Calculated properties

At the r2SCAN level, double perovskite Sr<sub>2</sub>InTaO<sub>6</sub> shows a STH level depth of 1.72 eV and an E<sub>ST</sub> (hole) of 0.59 eV. At the r2SCAN+rVV10 level, K<sub>2</sub>ZnGe<sub>2</sub>O<sub>6</sub> [C222<sub>1</sub>, #20] (remark: no self-trapped carrier was found) shows a stabilization energy due to electron self-trapping of 0.00 eV.